First-principles data

Zr3Ni2Ge4 [C2/m]
functional: r²SCAN
imaginary part of the interband dielectric function at 0.5 eV: 48
imaginary part of the interband dielectric function at 0.75 eV: 35
imaginary part of the interband dielectric function at 1 eV: 33
imaginary part of the interband dielectric function at 1.25 eV: 30
imaginary part of the interband dielectric function at 1.5 eV: 27
imaginary part of the interband dielectric function at 2 eV: 20

tetragonal BaSn₂Te₄ [I422, No. 97]
functional: r2SCAN+rVV10
imaginary part of the interband dielectric function at 3 eV: 5.7
imaginary part of the interband dielectric function at 5 eV: 11

trigonal IrPt₂ [P3̄m1, No. 164]
functional: r²SCAN
imaginary part of the interband dielectric function at 0.5 eV: 217
imaginary part of the interband dielectric function at 0.75 eV: 101
imaginary part of the interband dielectric function at 1 eV: 63
imaginary part of the interband dielectric function at 1.25 eV: 42
imaginary part of the interband dielectric function at 1.5 eV: 34
imaginary part of the interband dielectric function at 2 eV: 22

tetragonal Ta₄CoNi [P4/mcc, No. 124]
functional: r²SCAN
imaginary part of the interband dielectric function at 0.5 eV: 77
imaginary part of the interband dielectric function at 0.75 eV: 56
imaginary part of the interband dielectric function at 1 eV: 51
imaginary part of the interband dielectric function at 1.25 eV: 42
imaginary part of the interband dielectric function at 1.5 eV: 37
imaginary part of the interband dielectric function at 2 eV: 25